Calculated properties

DFT-PBEsol predicts that gallium at the zinc position (GaZn) in Mg2Sb2Zn [P3m1] (site fraction 1/9) has a N(E) within ~0.4 eV of EF of 0.151 states/eV per atom.
DFT-PBEsol predicts that tungsten at the vanadium position (W_V) (site 4 of 4) in RhV15 [Pm-3m] (site fraction 1/30) has a N(E) within ~0.4 eV of EF of 1.352 states/eV per atom.
DFT (LDA) predicts that aluminum at the silicon position (AlSi) (site 1 of 10) in Si5Sn [P3m1] (site fraction 1/30) has a N(E) within ~0.4 eV of EF of 0.112 states/eV per atom.
vdW-DF-cx predicts that Co2Pd3Si10 [Immm] has a N(E) within ~0.4 eV of EF of 0.224 states/eV per atom.
DFT-PBEsol gives copper at the silver position (CuAg) in AgAl5Ga2 [C2/m] (site fraction 1/4) a N(E) within ~0.4 eV of EF of 0.349 states/eV per atom.
DFT-HSE06 predicts that Au substituting for Si in Ni3Si [Pm-3m] (25% Au) has a N(E) within ~0.4 eV of EF of 0.367 states/eV per atom, a spin polarization ratio near the Fermi energy of -25.54 %, a total spin moment per cell of 6.602 μ_B and a largest on-site spin moment of 0.639 μ_B.
r²SCAN+rVV10 predicts that iron at the molybdenum position (FeMo) in Mo2ReS8Sn [Imm2] (site fraction 1/4) has a N(E) within ~0.4 eV of EF of 0.224 states/eV per atom.
DFT-PBEsol gives phosphorus at the carbon position (P_C) (site 4 of 4) in C7Ta4V3 [R-3m] (dopant: P, 4.76%) a N(E) within ~0.4 eV of EF of 0.456 states/eV per atom.
mBEEF gives a neutral hydrogen interstitial defect (H_i) in CNNb2 [P3m1] (32-atom supercell) a N(E) within ~0.4 eV of EF of 0.351 states/eV per atom.
r²SCAN+SOC predicts that a neutral Hf vacancy (site 3 of 3) in Hf3Ti2C2N3 [Imm2] (50-atom cell) has a N(E) within ~0.4 eV of EF of 0.230 states/eV per atom.
DFT-r2SCAN predicts that chromium at the platinum position (CrPt) in CuAu-I-type MnPt (site fraction 1/16) has a N(E) within ~0.4 eV of EF of 0.397 states/eV per atom, a spin polarization ratio near the Fermi energy of 2.49 %, a total spin moment per cell of 4.174 μ_B and a largest on-site spin moment of 3.786 μ_B.
HSE03 gives Lu substituting for Sn in MnSn2 [I4/mcm] (1 in 16) a N(E) within ~0.4 eV of EF of 0.456 states/eV per atom, a spin polarization ratio near the Fermi energy of -17.66 %, a total spin moment per cell of 32 μ_B and a largest on-site spin moment of 4.319 μ_B.
DFT-r2SCAN gives CoMo5Ta6 [Immm] a N(E) within ~0.4 eV of EF of 0.580 states/eV per atom.
DFT-HSE06 gives Ge4Ir3Pt [Pm] a N(E) within ~0.4 eV of EF of 0.246 states/eV per atom.
DFT-r2SCAN predicts that a neutral Pd vacancy in Ba2Pd6GaAs [R-3m] (30-atom cell) (remark: doubtful: the average over energy may be far from the value at the Fermi level itself, and can even change the other way) has a N(E) within ~0.4 eV of EF of 0.312 states/eV per atom.
DFT-r2SCAN gives a neutral helium interstitial defect (He_i) in Pd2Se3Sn [P-3] (36-atom supercell) a N(E) within ~0.4 eV of EF of 0.476 states/eV per atom.